First-principles data

Q: What does DFT (r2SCAN) give for Pb3SnTi2O9 (Cmmm)?
A: The longest distance from Sn to its first shell of neighbours is 2.058 Å.

Task: estimate the DFT-PBEsol result for orthorhombic Sn₅Ge₁₁ (Pmm2) (biaxial ε_∥ = -0.75%, (010) plane).
Answer: longest distance from Sn to its first shell of neighbours 2.656 Å and strain normal to the (010) plane 0.495 %

Q: What does rev-vdW-DF2 give for SnGeSe2 (Pmc21) (+1% uniaxial strain along [100])?
A: The longest distance from Sn to its first shell of neighbours is 2.835 Å and the mean transverse strain is -0.390 %.

Q: What does DFT-PBEsol give for monoclinic Sn₂VWS₈ (C2/m) (under uniaxial strain of -0.75% in the [010] direction)?
A: The longest distance from Sn to its first shell of neighbours is 2.630 Å and the mean transverse strain is 0.182 %.

Q: What does DFT-PBE give for HfSn3O8 (Cmmm) (-1% biaxial strain in the (001) plane)?
A: The longest distance from Sn to its first shell of neighbours is 2.099 Å and the strain normal to the (001) plane is 0.714 %.

Task: estimate the PBE+D3(BJ) result for SnPtS4 (C2/m) (+1.5% uniaxial strain along [001]).
Answer: longest distance from Sn to its first shell of neighbours 2.588 Å and mean transverse strain -0.570 %

Task: estimate the DFT (LDA) result for orthorhombic SnSi₃O₈ (Cmmm).
Answer: longest distance from Sn to its first shell of neighbours 1.999 Å

Task: estimate the DFT-PBE result for orthorhombic SnSiO₄ (Cmmm) (at a pressure of 2 GPa).
Answer: longest distance from Sn to its first shell of neighbours 2.093 Å and change in volume -0.890 %